Calculated properties

Crystal  Space group  System  Method  Remark  Result
Sr3VSi2O8  P-3m1  P substituting for Si, 1 in 6  PBEsol+DMFT  -  largest lasting moment of a d shell in the paramagnet 2.911 μB; largest instantaneous moment of a d shell 2.987 μB
Al2O3  Pbcn  Mo_Al, x_Mo = 6.25%  PBEsol+DMFT  -  largest lasting moment of a d shell in the paramagnet 2.778 μB; largest instantaneous moment of a d shell 2.940 μB
Ni2Fe3Mn2  C2/m  (100) surface, 4.9 Å thick layer  PBEsol+DMFT  not the ground state  largest lasting moment of a d shell in the paramagnet 2.376 μB; largest instantaneous moment of a d shell 2.760 μB
MgTi4O8  F-43m  -  PBEsol+DMFT  -  largest lasting moment of a d shell in the paramagnet 0.192 μB; largest instantaneous moment of a d shell 1.258 μB; mass enhancement of the quasiparticles 1.402
InMnHfS3  Cmcm  neutral V_S (4-fold site), 36 atoms per supercell  PBEsol+DMFT  not the ground state  largest lasting moment of a d shell in the paramagnet 3.827 μB; largest instantaneous moment of a d shell 3.933 μB
Ti8CN4  R-3m  neutral V_Ti (4-fold site), 26 atoms per supercell  PBEsol+DMFT  -  largest lasting moment of a d shell in the paramagnet 0.155 μB; largest instantaneous moment of a d shell 1.560 μB
L10 PtCo  -  Pb_Co, substituted fraction x = 1/16  PBEsol+DMFT  -  largest lasting moment of a d shell in the paramagnet 1.451 μB; largest instantaneous moment of a d shell 1.853 μB
Au2PdCr  P4/mmm  -  PBEsol+DMFT  -  largest lasting moment of a d shell in the paramagnet 4.434 μB; largest instantaneous moment of a d shell 4.505 μB
AlB2-type TiB2  P6/mmm  Cr_Ti, x_Cr = 25%  PBEsol+DMFT  -  largest lasting moment of a d shell in the paramagnet 0.643 μB; largest instantaneous moment of a d shell 2.030 μB
wolframite-type NiMoO4  P2/c  Cu substituting for Mo, 1 in 4  PBEsol+DMFT  not the ground state  largest lasting moment of a d shell in the paramagnet 1.615 μB; largest instantaneous moment of a d shell 1.749 μB
Pt2Ni2Co  C2  -  PBEsol+DMFT  -  largest lasting moment of a d shell in the paramagnet 1.410 μB; largest instantaneous moment of a d shell 1.847 μB; mass enhancement of the quasiparticles 2.498
SnNiZr4  P4/mcc  -  PBEsol+DMFT  -  largest lasting moment of a d shell in the paramagnet 0.069 μB; largest instantaneous moment of a d shell 1.062 μB
TiZr5N6  P-3m1  neutral V_N (site 2 of 3), 36 atoms per supercell  PBEsol+DMFT  -  largest lasting moment of a d shell in the paramagnet 0.107 μB; largest instantaneous moment of a d shell 1.440 μB
FeMn  P-3m1  (10-10) surface, 6.3 Å thick layer  PBEsol+DMFT  -  largest lasting moment of a d shell in the paramagnet 1.569 μB; largest instantaneous moment of a d shell 2.589 μB; mass enhancement of the quasiparticles 2.226
HNiOCl  Cm  Sb_Ni, substituted fraction x = 1/9  PBEsol+DMFT  -  largest lasting moment of a d shell in the paramagnet 1.886 μB; largest instantaneous moment of a d shell 1.917 μB
LiSrHTa2O7  Ama2  Ru substituting for Ta (6-fold site), 25% Ru  PBEsol+DMFT  -  largest lasting moment of a d shell in the paramagnet 2.314 μB; largest instantaneous moment of a d shell 2.637 μB
Nb4O5  P4_2/nmc  Se_O (site 1 of 2), substituted fraction x = 1/20  PBEsol+DMFT  -  largest lasting moment of a d shell in the paramagnet 0.125 μB; largest instantaneous moment of a d shell 1.601 μB
2H-VSe2  P6_3/mmc  2D form, 3-layer stack  PBEsol+DMFT  -  largest lasting moment of a d shell in the paramagnet 0.666 μB; largest instantaneous moment of a d shell 1.892 μB; mass enhancement of the quasiparticles 1.717
Co3Rh3W2  P-6m2  -  PBEsol+DMFT  -  largest lasting moment of a d shell in the paramagnet 0.322 μB; largest instantaneous moment of a d shell 1.501 μB
Cr2W  -  (001) thin film, ~13 Å thick, outermost Cr replaced by V  PBEsol+DMFT  -  largest lasting moment of a d shell in the paramagnet 1.024 μB; largest instantaneous moment of a d shell 2.160 μB; mass enhancement of the quasiparticles 1.698
V2Hf2C3N  C2/m  -  PBEsol+DMFT  -  largest lasting moment of a d shell in the paramagnet 0.162 μB; largest instantaneous moment of a d shell 1.760 μB; mass enhancement of the quasiparticles 1.242
BaFeRhP2  I-4m2  -  PBEsol+DMFT  -  largest lasting moment of a d shell in the paramagnet 0.188 μB; largest instantaneous moment of a d shell 1.753 μB
YRuP  P-62m  Au substituting for Ru, 1 in 9  PBEsol+DMFT  -  largest lasting moment of a d shell in the paramagnet 0.155 μB; largest instantaneous moment of a d shell 1.486 μB
V2WNbS8  P3m1  neutral Li_i, 36 atoms per supercell  PBEsol+DMFT  -  largest lasting moment of a d shell in the paramagnet 0.522 μB; largest instantaneous moment of a d shell 1.845 μB
Ti2CoPd  P4/mmm  (110) surface, 4.0 Å film  PBEsol+DMFT  -  largest lasting moment of a d shell in the paramagnet 0.272 μB; largest instantaneous moment of a d shell 1.671 μB; mass enhancement of the quasiparticles 1.267
PtNiCu3  Imm2  (010) surface, 3.5 Å film  PBEsol+DMFT  -  largest lasting moment of a d shell in the paramagnet 0.705 μB; largest instantaneous moment of a d shell 1.026 μB; mass enhancement of the quasiparticles 2.122
TlRuTeO6  P312  -  PBEsol+DMFT  -  largest lasting moment of a d shell in the paramagnet 0.898 μB; largest instantaneous moment of a d shell 1.671 μB; mass enhancement of the quasiparticles 2.069
AgNi2IrO6  R3  F_O (4-fold site), substituted fraction x = 1/24  PBEsol+DMFT  -  largest lasting moment of a d shell in the paramagnet 1.725 μB; largest instantaneous moment of a d shell 1.841 μB
D03 Fe3Si  -  Ir_Fe (next to 8 Fe), substituted fraction x = 1/24  PBEsol+DMFT  -  largest lasting moment of a d shell in the paramagnet 2.297 μB; largest instantaneous moment of a d shell 2.577 μB
Ru3IrCo3  P3m1  -  PBEsol+DMFT  -  largest lasting moment of a d shell in the paramagnet 0.956 μB; largest instantaneous moment of a d shell 1.690 μB
Sn2Ir  Fm-3m  Co_Sn, substituted fraction x = 1/16  PBEsol+DMFT  -  largest lasting moment of a d shell in the paramagnet 1.366 μB; largest instantaneous moment of a d shell 1.826 μB
RuMnYC2  I-4m2  -  PBEsol+DMFT  -  largest lasting moment of a d shell in the paramagnet 0.516 μB; largest instantaneous moment of a d shell 1.948 μB